With r²SCAN+rVV10, we obtain for AgIn16Ge16Te47 (space group P1) a density of 5.98 g/cm³, an energy above the convex hull of competing phases of 20 meV per atom, a cohesive energy E_c of 3.10 eV/atom and a Fermi-level density of states of 0.11 per eV per atom.
Calculations on the (101) surface plane of Al₄BaS₇ (space group Pmn2₁) with DFT-r2SCAN yield a surface energy per unit area of 0.54 J m-2.
With DFT-r2SCAN, we obtain for the (0001) surface plane of Hf₂CBi (space group P6₃/mmc) (remark: on the Hf side of (0001), next to Hf) a DFT-r2SCAN energy of side-by-side H₂O dissociation products of -4.41 eV.
With DFT-r2SCAN, we obtain for the (101̄0) surface plane of Sn₃Cu₁₀ (space group P6₃/m) an electron work function of 4.69 eV.
With a learned potential (on structures that it relaxed and DFT didn't), we obtain for Al₅La₃O₁₂ garnet (ion: H, by: interstitial, directions: 3) a 3D migration barrier of interstitial H (machine-learning potential) of 0.445 eV.
With r²SCAN+U, we obtain for Nb₄CrCu₈Y₃Sr₈O₃₂ (space group P1) a compression modulus of 134 GPa.
Calculations on HfMgSb (space group I4/mmm) with DFT-r2SCAN yield a compression modulus of 75 GPa.
Calculations on InNbRh₂ (space group Fm3̄m) with r²SCAN+rVV10 yield a density of 10.66 g/cm³, an energy above the convex hull of competing phases of 84 meV per atom, a cohesive energy E_c of 5.72 eV/atom and a Fermi-level density of states of 0.92 per eV per atom.
With DFT-r2SCAN, we obtain for the (001) surface of CaAl2S4 (space group Imma) a surface energy per unit area of 0.15 J m-2.
With DFT-r2SCAN, we obtain for the (210) surface plane of SnPtTe (space group P2₁3) a surface energy per unit area of 0.90 J m-2.
With RPBE, we obtain for the (112) surface plane of Au₃BaSi (space group I4mm) an O adsorption energy (RPBE) of -0.78 eV.
Calculations on ordered W₀.₆₂₅Mo₀.₃₇₅ (space group P4/mmm) with r²SCAN+rVV10 yield a cell volume per atom of 15.7 Å³/atom.
Calculations on La2Zn5Sn (space group Cmcm) with a learned potential, on slabs that it relaxed and DFT didn't yield an average surface energy of the equilibrium crystal shape from slabs relaxed with a machine-learned potential rather than DFT of 1.24 J m-2, an area fraction of the dominant facet family in the Wulff shape (MLIP-relaxed slabs, no DFT relaxation) of 39 %, a Wulff shape flatness (MLIP-relaxed slabs, no DFT relaxation) of 1.06, an equilibrium crystal shape (ECS) elongation from MLFF-relaxed slabs without DFT relaxation of 1.01 and a sphericity of the equilibrium crystal shape from slabs relaxed with a machine-learning potential rather than DFT of 0.96.
With a learned potential, on slabs that it relaxed and DFT didn't, we obtain for KNa2ErI6 (space group C2) an average surface energy of the equilibrium crystal shape from slabs relaxed with a machine-learned potential rather than DFT of 0.20 J m-2, an area fraction of the dominant facet family in the Wulff shape (MLIP-relaxed slabs, no DFT relaxation) of 24 %, a Wulff shape flatness (MLIP-relaxed slabs, no DFT relaxation) of 1.22, an equilibrium crystal shape (ECS) elongation from MLFF-relaxed slabs without DFT relaxation of 1.123 and a sphericity of the equilibrium crystal shape from slabs relaxed with a machine-learning potential rather than DFT of 0.93.
Calculations on the (201̄) surface plane of OsCs₄O₄ (space group C2/m) with DFT-r2SCAN yield a DFT-r2SCAN OH adsorption energy of -0.69 eV, a DFT-r2SCAN OOH adsorption energy of 2.12 eV and a ΔE_ad(OH) − ΔE_ad(OOH) from DFT with r²SCAN of -2.81 eV.
With G0W0 with spin-orbit coupling, we obtain for Cd₁₆Hg₁₅PbO₃₂ (space group C2/m) a calculated band gap E_g of 1.63 eV.